Computed values

r2SCAN shifted to the HSE06 gap predicts that trigonal potassium lithium neptunium fluoride KLiNpF₆ (P3̄1c) has an index of refraction at 589 nm for light polarized perpendicular to the c-axis of 1.45 and a refractive index for 589 nm light polarised parallel to the c-axis of 1.43. r2SCAN+rVV10 shifted to the HSE06 gap gives monoclinic Ag₂BrHgI₃ (Cm) a real part of the refractive index at 589 nm with the electric field 33° off the a axis of 2.37, a n(589 nm) at 32° from c of 2.51 and a refractive index nb at 589 nm of 2.63. r2SCAN shifted to the HSE06 gap predicts that Eu2ScNbO7 (Imma) has a n (E ∥ a, λ = 589 nm) of 2.21, a refractive index nb at 589 nm of 2.14 and a refractive index for 589 nm light polarised parallel to the c-axis of 2.19. r2SCAN+rVV10 shifted to the HSE06 gap gives CsLaGeSe4 (P21) a n(589 nm) nearly ⊥ ab of 2.41, a refractive index nb at 589 nm of 2.55 and a real part of the refractive index at 589 nm with the electric field 10° off the a axis of 2.56. r2SCAN+rVV10 shifted to the HSE06 gap predicts that C14H14CuN4O6 (P-1) has a n(589 nm) at 12° from c of 1.62, a real part of the refractive index at 589 nm with the electric field 28° off the a axis of 1.81 and a refractive index at 589 nm in a direction 18° from the b axis of 1.96. r2SCAN shifted to the HSE06 gap gives monoclinic europium holmium tantalum oxide Eu₂HoTaO₆ (P2₁/c) a refractive index at 589 nm normal to the bc plane of 2.64, a refractive index for 589 nm light polarised parallel to the c-axis of 2.81 and a refractive index nb at 589 nm of 2.87. r2SCAN+rVV10 shifted to the HSE06 gap gives kurnakovite (MgB₃O₃(OH)₅·5H₂O) a real part of the refractive index at 589 nm with the electric field 24° off the a axis of 1.50, a n(589 nm) at 32° from c of 1.52 and a principal refractive index at 589 nm approximately along b* of 1.53. r2SCAN shifted to the HSE06 gap gives orthorhombic LaNOSr (Pbcm) a n (E ∥ a, λ = 589 nm) of 2.24, a refractive index nb at 589 nm of 2.38 and a refractive index for 589 nm light polarised parallel to the c-axis of 2.37. r2SCAN shifted to the HSE06 gap gives orthorhombic barium strontium tin oxide BaSr₂SnO₅ (Immm) a n (E ∥ a, λ = 589 nm) of 1.92, a refractive index nb at 589 nm of 1.90 and a refractive index for 589 nm light polarised parallel to the c-axis of 1.92. r2SCAN shifted to the HSE06 gap predicts that monoclinic sodium copper protactinium selenide Na₂Cu₂PaSe₄ (C2/m) has a n(589 nm) nearly ⊥ ab of 2.57, a refractive index at 589 nm in a direction 38° from the b axis of 2.78 and a real part of the refractive index at 589 nm with the electric field 38° off the a axis of 2.80. r2SCAN+rVV10 shifted to the HSE06 gap predicts that monoclinic As₂CeCs₂O₆ (C2/m) has a n(589 nm) at 48° from c of 1.95, a refractive index nb at 589 nm of 2.19 and a real part of the refractive index at 589 nm with the electric field 10° off the a axis of 2.20. r2SCAN+rVV10 shifted to the HSE06 gap gives K2CeMgS4 (P2/m) a n(589 nm) at 31° from c of 2.20, a refractive index nb at 589 nm of 2.42 and a real part of the refractive index at 589 nm with the electric field 13° off the a axis of 2.53. r2SCAN shifted to the HSE06 gap gives rhombohedral lithium iridium fluoride LiIrF₆ (R3̄) an index of refraction at 589 nm for light polarized perpendicular to the c-axis of 1.49 and a refractive index for 589 nm light polarised parallel to the c-axis of 1.69. r2SCAN shifted to the HSE06 gap gives tetragonal copper tantalum vanadium sulfide Cu₆TaVS₈ (P4̄m2) an index of refraction at 589 nm for light polarized perpendicular to the c-axis of 2.82 and a refractive index for 589 nm light polarised parallel to the c-axis of 2.83. r2SCAN shifted to the HSE06 gap gives NaNpN2 (C2/m) a n(589 nm) at 32° from c of 2.07, a refractive index nb at 589 nm of 2.41 and a real part of the refractive index at 589 nm with the electric field 19° off the a axis of 2.84. r2SCAN shifted to the HSE06 gap gives rhombohedral calcium molybdenum oxide Ca₃MoO₆ (R3̄) an index of refraction at 589 nm for light polarized perpendicular to the c-axis of 2.13 and a refractive index for 589 nm light polarised parallel to the c-axis of 2.10. r2SCAN+U shifted to the HSE06 gap gives rhombohedral francium potassium vanadium fluoride Fr₂KV₃F₁₂ (R3̄) an index of refraction at 589 nm for light polarized perpendicular to the c-axis of 1.55 and a refractive index for 589 nm light polarised parallel to the c-axis of 1.58. r2SCAN+U shifted to the HSE06 gap gives triclinic As₂Fe₃O₁₆ (P1) a n(589 nm) at 44° from c of 1.81, a real part of the refractive index at 589 nm with the electric field 30° off the a axis of 1.86 and a n(589 nm) at 46° from c of 1.89. r2SCAN+rVV10 shifted to the HSE06 gap predicts that Na3CeCl7 (Cm) has a real part of the refractive index at 589 nm with the electric field 26° off the a axis of 1.90, a refractive index nb at 589 nm of 2.06 and a n(589 nm) at 51° from c of 2.06. r2SCAN+U shifted to the HSE06 gap predicts that monoclinic strontium chromium molybdenum oxide Sr₄CrMoO₈ (C2/m) has a refractive index nb at 589 nm of 2.19, a real part of the refractive index at 589 nm with the electric field 44° off the a axis of 2.29 and a n(589 nm) at 45° from c of 2.65. r2SCAN+rVV10 shifted to the HSE06 gap gives tetragonal lithium thallium sulfide LiTlS (P4/nmm) an index of refraction at 589 nm for light polarized perpendicular to the c-axis of 3.08 and a refractive index for 589 nm light polarised parallel to the c-axis of 2.95. r2SCAN+U shifted to the HSE06 gap predicts that rhombohedral manganese iron tantalum oxide Mn₂FeTaO₆ (R3) has an index of refraction at 589 nm for light polarized perpendicular to the c-axis of 2.38 and a refractive index for 589 nm light polarised parallel to the c-axis of 2.29. r2SCAN+rVV10 shifted to the HSE06 gap predicts that monoclinic C₁₃H₉AgN₄O₃ (Cc) has a n(589 nm) at 10° from c of 1.69, a refractive index (589 nm, nearly ⊥ bc plane) of 2.04 and a refractive index nb at 589 nm of 2.36. r2SCAN+rVV10 shifted to the HSE06 gap predicts that rhombohedral lithium thallium indium chloride Li₂TlInCl₆ (R3̄) has an index of refraction at 589 nm for light polarized perpendicular to the c-axis of 1.79 and a refractive index for 589 nm light polarised parallel to the c-axis of 1.84.